First-principles data

reaction Ni(tmeda)Cl2(g) + HCHO(g) → Ni(s) + tmeda(g) + CO(g) + 2 HCl(g), tmeda: tetramethylethylenediamine by ωB97M-V with measured sublimation enthalpies (remark: this method missed its lab check) → enthalpy of reaction at 298 K 1.18 eV